Formula	Symmetry	System	Method	Remark	Result
p-OSG (SiCOH) with 2 CH3 per 3 Si (cell composition Si27C18O45H54)	-	one Kr atom, at one cell's lowest site, centred 3.13 Å from the nearest atom of the undisturbed glass, closest contact Kr to H 3.15 Å	PBE0-D3(BJ) on r²SCAN+rVV10 geometries	not checked against measurements; the glass is a bond-switching model	incorporation energy relative to the isolated gas species (negative if bound) -0.21 eV
NiAl	Pm-3m	bound H–vacancy pair, with the vacancy on the Al site,, H next to 2 Ni and 2 Al, one Ni atom moved from its own site to a site of Al, including the vacancy's formation, H taken from H2 gas, removed Al referred to the pure element	PBEsol on rescaled r²SCAN geometries	not checked against measurements	heat of solution without zero-point correction 2.10 eV; heat of solution with the ZPE correction calculated in r2SCAN 2.17 eV
an extra Co atom in amorphous Si2N2O	-	charge -1, Fermi level at mid-gap, mean over cells' lowest sites	PBEsol on r²SCAN geometries	not checked against measurements; a learned potential made the glass; the guest binds to a flaw of the glass in some cells; the glass settled further in some cells; this method may prefer other sites	dissolution energy relative to bulk Co 2.79 eV; solution energy (atomic Co reference) -3.04 eV
interstitial Li in amorphous ZnSnO3	-	charge +1, Fermi level at mid-gap, mean over cells' lowest sites	r²SCAN+rVV10 on r²SCAN geometries	not checked against measurements; a learned potential made the glass	dissolution energy relative to bulk Li -3.56 eV; solution energy (atomic Li reference) -5.18 eV
TiTaN2	I4_1/amd	Co_i center, an ordered alloy	optB86b-vdW on r²SCAN geometries	not checked against measurements	dissolution energy of Co, referenced to bulk Co 5.46 eV
an extra Ca atom in hydrogenated amorphous silicon carbonitride (SiCN:H) with 39% H	-	charge +2, Fermi level at mid-gap, mean over cells' lowest sites	r²SCAN	not checked against measurements; the glass is a bond-switching model; the glass settled further in some cells	dissolution energy relative to bulk Ca 0.20 eV; solution energy (atomic Ca reference) -1.91 eV
interstitial Ti in amorphous Ta2N	-	relaxed from the largest voids, mean over sites	PBEsol on r²SCAN geometries	not checked against measurements; a learned potential made the glass; the glass settled further at some sites	dissolution energy relative to bulk Ti -1.03 eV
W	Pm-3n	Al_W center, the lowest of the inequivalent sites	r²SCAN	not checked against measurements	dissolution energy of Al, referenced to bulk Al 0.08 eV
NiSi	Pnma	Pd_i center	RPBE on r²SCAN geometries	not checked against measurements; it pushes an atom of Ni off its site	dissolution energy of Pd, referenced to bulk Pd 0.68 eV
low-density amorphous SiO2	-	one CH4 molecule, at one cell's lowest site, centred 3.5 Å from the nearest atom of the undisturbed glass, closest contact H to O 2.76 Å	PBE0-D3(BJ) on r²SCAN+rVV10 geometries	not checked against measurements; the glass is a bond-switching model	incorporation energy relative to the isolated gas species (negative if bound) -0.32 eV
interstitial Mo in amorphous Ru70Ta30	-	relaxed from the largest voids, mean over sites	PBEsol on r²SCAN geometries	not checked against measurements; a learned potential made the glass	dissolution energy relative to bulk Mo 0.20 eV
Al3Sc	Pm-3m	bound F–vacancy pair, with the vacancy on the Sc site,, F next to 3 Al, including the vacancy's formation, F taken from HF with release of H2, removed Sc referred to the pure element	PBEsol on rescaled r²SCAN geometries	not checked against measurements	heat of solution without zero-point correction 2.47 eV; heat of solution with the ZPE correction calculated in r2SCAN 2.40 eV